{"compound": "BaAl2Te4", "space_group": "P4/nbm", "system": "(100)-oriented surface, 12.7 Å film", "method": "r2SCAN+D3(BJ)", "remark": "doubtful: it includes the strain energy of another functional's geometry", "surface energy per unit area [J/m2]": 0.32}
{"compound": "Mg3Pd2In", "space_group": "P4/mmm", "system": "(110) surface, 6.6 Å film", "method": "DFT-HSE06", "remark": "doubtful: it includes the strain energy of another functional's geometry", "surface energy per unit area [J/m2]": 0.94}
{"compound": "La2AuGe", "space_group": "P4/mmm", "system": "(110)-oriented surface, 5.1 Å film", "method": "BEEF-vdW", "remark": "doubtful: it includes the strain energy of another functional's geometry", "surface energy per unit area [J/m2]": 0.76}
{"compound": "Pt5Pd4", "space_group": "Immm", "system": "(010) surface, 16.5 Å film", "method": "vdW-DF-cx", "remark": "doubtful: it includes the strain energy of another functional's geometry", "surface energy per unit area [J/m2]": 2.59}
{"compound": "WRu5", "space_group": "P-62m", "system": "(10-10) surface, 8.2 Å film", "method": "MACE-MPA-0 (machine-learned potential)", "surface energy per unit area [J/m2]": 3.03}
{"compound": "RaCd2Sb2", "space_group": "P-3m1", "system": "(11-20) surface, 12.0 Å film", "method": "PET-MAD-S 1.6 (machine-learned potential)", "surface energy per unit area [J/m2]": 0.48}
{"compound": "Ca2CdSb2", "space_group": "Cmc21", "system": "(100)-oriented surface, 9.2 Å film", "method": "BEEF-vdW", "remark": "doubtful: it includes the strain energy of another functional's geometry", "surface energy per unit area [J/m2]": 0.74}
{"compound": "ScHf3C2S2", "space_group": "P3m1", "system": "(11-20) surface, 5.0 Å film", "method": "DFT-r2SCAN", "surface energy per unit area [J/m2]": 2.41}
{"compound": "Co3Pt", "space_group": "I4/mmm", "system": "(100) surface, 5.4 Å film", "method": "DFT-PBEsol", "surface energy per unit area [J/m2]": 2.81}
{"compound": "U2O2Te", "space_group": "I4/mmm", "system": "(101)-oriented surface, 3.7 Å film", "method": "DFT-PBEsol", "surface energy per unit area [J/m2]": 1.09}
{"compound": "Sc3PdGa2", "space_group": "P4/mmm", "system": "(101) surface, 6.3 Å film", "method": "HISS", "remark": "doubtful: it includes the strain energy of another functional's geometry", "surface energy per unit area [J/m2]": 1.62}
{"compound": "Ti2GaC", "space_group": "R-3m", "system": "(11-20)-oriented surface, 7.6 Å film", "method": "DFT (LDA)", "remark": "doubtful: it includes the strain energy of another functional's geometry", "surface energy per unit area [J/m2]": 2.76}
{"compound": "ordered Mg1.5Zn0.5In", "space_group": "P4/mmm", "system": "(110)-oriented surface, 4.4 Å film", "method": "WC", "remark": "doubtful: it includes the strain energy of another functional's geometry", "surface energy per unit area [J/m2]": 0.80}
{"compound": "YSc2N", "space_group": "R-3m", "system": "(11-20)-oriented surface, 9.7 Å film", "method": "SevenNet-0 (machine-learned potential)", "surface energy per unit area [J/m2]": 0.94}
{"compound": "K2OsO2Cl4", "space_group": "I4/mmm", "system": "(101)-oriented surface, 16.3 Å film", "method": "DFT-PBEsol", "surface energy per unit area [J/m2]": 0.06}
{"compound": "Hf6PtP2", "space_group": "P-62m", "system": "(10-10) surface, 6.3 Å film", "method": "MS-B86bl", "remark": "doubtful: it includes the strain energy of another functional's geometry", "surface energy per unit area [J/m2]": 1.74}
{"compound": "PuTe", "space_group": "Fm-3m", "system": "(110) surface, 10.9 Å film", "method": "DFT (LDA)", "remark": "doubtful: it includes the strain energy of another functional's geometry", "surface energy per unit area [J/m2]": 1.07}
{"compound": "V2FePt6", "space_group": "P-62m", "system": "(10-10)-oriented surface, 19.1 Å film", "method": "DFT-r2SCAN", "remark": "not the ground state", "surface energy per unit area [J/m2]": 2.12}
{"compound": "Y2Co2Zn", "space_group": "Immm", "system": "(100)-oriented surface, 8.1 Å film", "method": "HISS", "remark": "doubtful: it includes the strain energy of another functional's geometry", "surface energy per unit area [J/m2]": 1.45}
{"compound": "BaUTe4", "space_group": "C2/m", "system": "(100)-oriented surface, 12.3 Å film", "method": "MACE-MPA-0 (machine-learned potential)", "surface energy per unit area [J/m2]": 0.35}
{"compound": "Ti5Ru4Zn", "space_group": "P4/mmm", "system": "(110)-oriented surface, 8.6 Å film", "method": "DFT-HSE06", "remark": "doubtful: it includes the strain energy of another functional's geometry", "surface energy per unit area [J/m2]": 2.69}
{"compound": "Sc5As4Se", "space_group": "I4/m", "system": "(110)-oriented surface, 6.0 Å film", "method": "PET-OMat-S (machine-learned potential)", "surface energy per unit area [J/m2]": 1.10}
{"compound": "Hf2NbCN2", "space_group": "I4mm", "system": "(110)-oriented surface, 11.2 Å film", "method": "r2SCAN+D3(BJ)-ATM+SOC", "remark": "doubtful: it includes the strain energy of another functional's geometry", "surface energy per unit area [J/m2]": 1.83}
{"compound": "Pb3SnSe4", "space_group": "C2/m", "system": "(010)-oriented surface, 8.6 Å film", "method": "DFT-r2SCAN", "surface energy per unit area [J/m2]": 0.26}